Computed values

formula & case & functional & remark & q_Bader of the reacting Ru atom at the transition state [e] & q_Bader of the reacting Si atom at the transition state [e] & q_Bader of the reacting N atom at the transition state [e] \\
\hline
clean Ru(0001) & reaction SiMe2(nBu)(NMe2) → SiMe2(nBu)* + NMe2* (SiMe2(nBu)(NMe2) = butyl(dimethylamino)dimethylsilane), supercell area of 1.01 nm² & r²SCAN+rVV10 & crowded by its periodic images & 0.16 & 2.58 & -1.30 \\